Zr-doped o-HfO$_{2}$ (Pca2₁) at 25% of the cation sites, with the dopants layered in successive adjacent cation planes perpendicular to a, no applied stress, Hf$_{24}$Zr$_{8}$O$_{64}$ supercell, polarity inversion in 32 f.u. via the lowest-energy unconstrained route found | r2SCAN+rVV10 | transition-state cell volume normalised by the number of cation sites: 33.01 Å^3 | calculated band gap (at the transition state): 4.66 eV
Al(N(CH3)2)2(acac) adsorbed on Al-terminated RuAl(100), acac: acetylacetonate | r2SCAN+rVV10//rev-vdW-DF2 (remark: the same calculation in rev-vdW-DF2 missed its lab check on binding energies) | free energy of adsorption with harmonic vibrational contributions at 200 °C and 10 Pa: -1.72 eV | free energy of adsorption with harmonic vibrational contributions at 300 °C and 10 Pa: -1.35 eV | free energy of adsorption with harmonic vibrational contributions at 400 °C and 10 Pa: -1.00 eV
Pd/Rh(111) surface alloy with 0.25 ML Pd in the top layer | PBEsol (remark: the added element's arrangement is assumed) | first moment of the d-projected DOS of top-layer Pd, relative to the Fermi level: -2.42 eV | first moment of the d-projected DOS of top-layer Rh, relative to the Fermi level: -1.82 eV
third intermediate in the aqueous cleavage of the Si-O bond of SiF3-OSiH3 (a cluster model of SiO2) by water (helped by H2SO4), 3 further explicit waters, etchant at 1 mol/L, its parts already together, associative path; at this point: adduct | B3LYP-D4/C-PCM | Si–O(leaving group) distance: 1.879 angstrom
aqueous conversion of [Zn(OH)2(H2O)3] (distorted trigonal bipyramidal, singlet) to [Zn(OH)2(H2O)2] (tetrahedral, singlet), water gained or lost referenced to the liquid | LC-ωPBE-D3(BJ)/SMD//B3LYP-D4 with no outer waters (remark: not checked against measurements) | standard Gibbs energy difference (products − reactants) at 25 °C: -16.8 kJ mol⁻¹
monoclinic hafnium oxide, Ir atom occupying a Hf lattice site (Ir$_\text{Hf}$), overall spin moment 0 μB when the defect charge is -5, 1 μB when it is -6, metastable arrangement when it is -5 | HISS (remark: the same atoms are lower as another defect; an unsure charge correction; from an extrapolated curve; such values missed their lab check) | ΔE$_{rel}$ at q = -6, initial geometry q = -5: 1.66 eV | Huang-Rhys parameter for charge state -6, from the relaxed geometry of charge state -5: 68
Ti(CH3)2Cp2 adsorbed on Al-terminated Al3Ti(110) precovered with 2.7 CH3CH(CH2)CH3 per nm², periodic surface cell of 1.87 square nanometres | rev-vdW-DF2 (remark: the program warned about an electronic state; an adsorbed state may be short-lived; it may split as it lands) | q$_{Bader}$(ads): -0.15 e | ΔΦ$_{ads}$: -0.70 eV | highest harmonic wavenumber of the adsorbate: 3165 cm⁻¹
Si$_{2}$Cl$_{6}$ on unpassivated MgO(100), molecularly adsorbed at 0.71 per nm² | HSE06-D3//r2SCAN+rVV10 (remark: not checked against measurements; a bond of the surface opens) | adsorption energy, negative when adsorption is favourable: -2.38 eV
the gas-phase dissociation MgH(OH) → Mg(OH) + H | ωB97M-V//ωB97X-D3(BJ) (remark: not checked against measurements) | 0 K bond dissociation energy: 3.08 eV
gaseous CS2, name: carbon disulfide | ωB97M-V without VV10//ωB97X-D3(BJ) (remark: not checked against measurements) | orientationally averaged static electronic polarizability: 8.36 Å^3
hydroxylated monoclinic ZrO2(-111), with 4.5 bridging OH per nm², Zr atom (in C6H18N3Zr; bonded to 3 N, and to 2 O of the surface) of the adsorbed product of the step O-H* + Zr(NMe2)4 → O-Zr(NMe2)3* + HNMe2, coverage 0.75 per nm² | PBEsol ΔSCF on r2SCAN+rVV10 geometries (remark: its lab check passed, but had no case like this; the product may have lower forms; less sure for a transition metal in a compound) | Zr 3d5/2 binding energy shift relative to the substrate peak: -0.80 eV
low-density a-InGaZnO$_{4}$ (ρ = 5.24 g/cm³), Ga atom (bonded to 4 O; 2.70 Å from the defect) at interstitial H (charge -1; as H on metal; nearest metals Zn at 1.6 Å, Zn at 2.6 Å, Ga at 2.7 Å, Zn at 3.1 Å and In at 3.1 Å) | HSE06 on r2SCAN geometries (remark: such values missed their lab check; a learned potential made the glass; usually not the lowest form at this charge) | ⁷¹Ga quadrupolar coupling constant C_Q: 18.7 MHz
Si(GeH$_{3}$)(OH)$_{2}$–GeH$_{3}$ + H2O (aqueous Si–Ge cleavage assisted by H$_{3}$PO$_{4}$, SiGe cluster model), 3 extra explicit H2O, [etchant] = 1 M, associative pathway | PBE0-D3(BJ)/SMD//B3LYP-D4 (remark: this method missed its lab check) | product-complex free energy at 25 °C, referenced to the free reactants: -63.9 kJ mol⁻¹
gaseous TiClBr2, name: dibromochlorotitanium | binary-encounter-Bethe (BEB) theory on Hartree-Fock orbitals with an ωB97M-V threshold (remark: not checked against measurements; its ionization threshold is unsure; Hartree-Fock's electronic state may differ from DFT's) | total electron impact ionisation cross-section at 70 eV: 14.0 Å² | total electron impact ionisation cross-section at 100 eV: 13.3 Å² | total electron impact ionisation cross-section at 200 eV: 10.2 Å² | total electron impact ionisation cross-section at 500 eV: 5.83 Å² | total electron impact ionisation cross-section at 1000 eV: 3.50 Å²
the gas-phase dissociation InMe2(NMe2)⁻ → InMe2 + NMe2⁻ | ωB97M-V//ωB97X-D3(BJ) (remark: not checked against measurements) | dissociation energy D_0: 2.52 eV
the reaction cyclo[C(CCH3)CHCHCHCH]* → cyclo[C(CCH3)CCHCHCH]* + H* on Si-terminated CoSi2(111) | optB88-vdW//rev-vdW-DF2 (remark: not checked against measurements) | ΔE of reaction with adsorbates at infinite separation: -0.07 eV
Rh_2/TiN(100) (clean surface), best structure from the search, no reaction with the substrate | r2SCAN+rVV10 (remark: this method missed its lab check) | energy per atom to break the cluster up completely into isolated adatoms on the surface: 0.33 eV | detachment energy of one atom to an isolated adatom: 0.65 eV | E$_{form}$ per atom (vs. bulk metal): 1.69 eV | E$_{bind}$ per atom, free-atom reference (positive = stable): 4.09 eV
gas-phase oxidative addition Ir(Me-amd)(CO)2 + H2 → IrH2(Me-amd)(CO)2, Me-amd: N,N'-dimethylacetamidinate | PW6B95-D3(BJ)//ωB97X-D3(BJ) (remark: the same calculation in ωB97M-V missed its lab check on activation energies) | ΔH‡(298 K) relative to separated reactants on the singlet surface: 83.2 kJ mol⁻¹
methylated amorphous SiO2 (a model of SiOCH), with 2.8 Si-CH3 and 1.4 OH per nm², reaction WF6 → WF5* + F* (opening one of the surface's Si-O bonds), 1.45 nm² cell, gas at 10 Pa | transition-state theory on rev-vdW-DF2//r2SCAN+rVV10 (remark: this method missed its lab check on sticking probabilities; one patch of a glass that a learned potential made; the slab may have a lower form; with estimated vibrations) | common logarithm of the forward reaction rate coefficient (per second, from the adsorbed state) at 250 °C: 1.2
amorphous mixed oxide of indium, gallium and zinc in the atomic proportions 1:3:2, O atom (bonded to 1 In, 1 Ga and 1 Zn; 3.08 Å from the defect) at an O vacancy holding one H (charge +1; as H on metal; the missing O was bonded to 1 In and 2 Ga; nearest metals Ga at 1.9 Å, Ga at 1.9 Å, In at 2.7 Å, Zn at 3.4 Å and In at 3.5 Å) | HSE06 on r2SCAN geometries (remark: such values missed their lab check; a learned potential made the glass) | ¹⁷O NMR quadrupolar coupling parameter C_Q: 4.69 MHz
CH$_{3}$(a) → CH$_{2}$(a) + H(a) on CoSi(100)-Co/Si | rev-vdW-DF2 (remark: not checked against measurements) | ΔE of reaction with adsorbates at infinite separation: 0.46 eV
cubic rhodium aluminide in Pm-3m, random distribution of Cl on the Rh sublattice, Rh-site fraction 6%, overall site fraction 2.8/100 | PBEsol (remark: many defects may have changed form on relaxing) | smallest nearest-neighbour separation between chlorine atoms: 2.70 angstrom | d$_{min}$(Cl–Rh): 2.43 angstrom | d$_{min}$(Cl–Al): 2.29 angstrom | smallest nearest-neighbour separation between rhodium atoms: 2.89 angstrom | d$_{min}$(Rh–Al): 2.42 angstrom | smallest nearest-neighbour separation between aluminum atoms: 2.75 angstrom
gaseous TiOF, name: fluorooxotitanium | ωB97M-V//ωB97X-D3(BJ) (remark: not checked against measurements) | adiabatic ionization energy (AIE): 7.96 eV | vertical electron affinity EA_v: 1.21 eV
amorphous Si$_{3}$N$_{4}$ surface with 4.3 NH$_{2}$ nm⁻² and 4.3 NH nm⁻², reaction N-H* + MoCp2H2 → N-MoH(C5H5)2* + H2 (MoCp2H2 = bis(cyclopentadienyl)dihydridomolybdenum), A = 1.16 nm², P = 10 Pa | transition-state theory on r2SCAN+rVV10 (remark: this method missed its lab check on sticking probabilities; its edge-sharing tetrahedra may be unusually reactive; one patch of a glass that a learned potential made; the slab has a lower form; with estimated vibrations) | log10 of the frequency factor for reaction of the adsorbed molecule in s⁻¹ at 250 °C: 11.7 | common logarithm of the forward reaction rate coefficient (per second, from the adsorbed state) at 250 °C: -12.9